Calculated properties

| Compound | Case | Theory | Remark | ¹⁷O C_Q [MHz] |
|---|---|---|---|---|
| reduced-density amorphous InGaZnO₄ (ρ = 4.75 g cm⁻³) | O atom (bonded to 3 In and 1 Zn at 1.90 to 2.24 Å), pristine, quenched model 6 | r2SCAN with semicore states | such values missed their lab check; a learned potential made the glass | 1.82 |